DFT results

Calculations on the reaction cyclo[CH(SiI3)CHCHCHCH]* → cyclo[CH(SiI2)CHCHCHCH]* + I* on Si-terminated C49-TiSi2(021) (axes a < c < b) with rev-vdW-DF2 (remark: this method missed its lab check) yield a forward barrier E_a,fwd, referenced to the adsorbed reactant of 0.44 eV and a transition-state energy relative to the gas-phase reactant of -0.93 eV.
Calculations on the reaction CHOH* → HCO* + H* on Ru/Si-terminated CsCl-type RuSi(110) with rev-vdW-DF2 (remark: this method missed its lab check) yield a forward barrier E_a,fwd, referenced to the adsorbed reactant of 0.55 eV.
With optB88-vdW//rev-vdW-DF2, we obtain for the dissociation of adsorbed CH4 into adsorbed CH3 and H on Al/Ni-terminated NiAl(110) with 12.8 preadsorbed Al atoms per nm² (slab cell with a surface area of 0.94 nm²) (remark: the same calculation in rev-vdW-DF2 missed its lab check on clean surfaces' barriers) a forward barrier E_a,fwd, referenced to the adsorbed reactant of 1.59 eV, a transition-state energy relative to the gas-phase reactant of 1.44 eV and a transition-state destabilization relative to the clean surface, both energies referenced to the gas (positive = less stable) of 0.12 eV.
Calculations on the reaction cyclo[CH2CH2CH2CHCH]* → cyclo[CH2CH2CHCHCH]* + H* on Mo(111) with r²SCAN+rVV10//rev-vdW-DF2 (remark: the same calculation in rev-vdW-DF2 missed its lab check) yield a forward barrier E_a,fwd, referenced to the adsorbed reactant of 0.27 eV and a transition-state energy relative to the gas-phase reactant of -1.70 eV.
With r²SCAN+rVV10//rev-vdW-DF2, we obtain for the bond scission of adsorbed CH2CNHCH that gives CH2CNHC* and H* on cobalt (0001) (remark: the same calculation in rev-vdW-DF2 missed its lab check) a forward barrier E_a,fwd, referenced to the adsorbed reactant of 0.81 eV.
With optB88-vdW//rev-vdW-DF2, we obtain for the bond scission of adsorbed CH2CHCHO that gives CHCHCHO* and H* on copper (111) (remark: the same calculation in rev-vdW-DF2 missed its lab check) a forward barrier E_a,fwd, referenced to the adsorbed reactant of 1.33 eV and a transition-state energy relative to the gas-phase reactant of 0.53 eV.
Calculations on bond scission in CH3C(C)CHC(C)CH3* to give CH3C(C)CH* and CH3CC* on Ru(0001) with a pre-existing CN adlayer of density 2.0 nm⁻² (slab cell with a surface area of 1.02 nm²) with rev-vdW-DF2 (remark: this method missed its lab check on clean surfaces' barriers) yield a forward barrier E_a,fwd, referenced to the adsorbed reactant of 1.46 eV, a reverse activation barrier from the separately adsorbed products of 0.94 eV and a transition-state destabilization relative to the clean surface, both energies referenced to the gas (positive = less stable) of 0.01 eV.
Calculations on the reaction Si2H6* → SiH3SiH2* + H* on Si-terminated hexagonal MoSi2(10-11) with rev-vdW-DF2 (remark: this method missed its lab check; the saddle is mainly another motion than the bond's breaking) yield a forward barrier E_a,fwd, referenced to the adsorbed reactant of 0.24 eV and a transition-state energy relative to the gas-phase reactant of -0.15 eV.